Calculated properties

zinc-blende silicon carbide, substitutional cadmium impurity at the silicon site, charge -2 / r²SCAN / Cd–C distance to the 4 nearest C neighbors 2.16 angstrom / Cd–C bond-stretching force constant (4 nearest C neighbours) 8.7 eV/Å²